First-principles data

crystal, symmetry, system, method, remark, result
"OH-terminated m-HfO2(-111) (terminal OH: 2.3 nm⁻², bridging OH: 2.3 nm⁻²)", -, "C atom (in C4H10O3P; bonded to 3 H and C) of reacted BuPO3H2 (split into C4H10O3P (on Hf) and H (on O)), surface coverage 0.76 nm⁻²", r2SCAN ΔSCF on r2SCAN+rVV10 geometries, not checked against measurements; other products may be lower, core-level C 1s binding-energy shift (relative to C bonded to 3 H and C in gaseous BuPO3H2) -0.26 eV; initial-state part of the C 1s shift (relative to C bonded to 3 H and C in gaseous BuPO3H2) 0.47 eV; final-state (screening) part of the C 1s shift (relative to C bonded to 3 H and C in gaseous BuPO3H2) -0.73 eV
sinoite (disilicon dinitride oxide), -, "Zn-on-Si substitution, charge state -1, total spin 1/2, approximate point group C1", DD-PBE0 on HSE06 geometries, -, net spin on all the N atoms 0.93 electrons; net spin on all the O atoms 0.04 electrons; net spin on all the Si atoms 0.01 electrons; net spin on all the Zn atoms 0.01 electrons
beta-silicon nitride, P6_3/m, "diffusion of the P(N)-V(N) complex, path: the lowest for long-range travel along one line, charge +1", PBEsol, a rival form or path lies close; not checked against measurements, migration volume (positive if pressure raises the barrier) 1.8 Å³; slope of the migration barrier with tensile biaxial strain in the (001) plane -36 meV/%; slope of the migration barrier with tensile strain under uniaxial stress along [100] (minimum over orientations) -137 meV/%; slope of the migration barrier with tensile strain under uniaxial stress along [100] (maximum over orientations) 68 meV/%
rutile cell of 8 TiO2 formula units with substitution of 1 Mg for Ti and 2 F for O, -, "lowest-energy config. found, stress = 0, SG C2/m, ideal rutile axes a ≤ b", LDA, the same calculation in r2SCAN+rVV10 missed its lab check; undoped rutile TiO2 comes out much too soft, soft-mode frequency along a 82 cm-1; soft-mode frequency along b 82 cm-1; soft-mode frequency along c 137 cm-1; soft-mode share of the ionic permittivity along a 0.49; soft-mode share of the ionic permittivity along b 0.49; soft-mode share of the ionic permittivity along c 0.25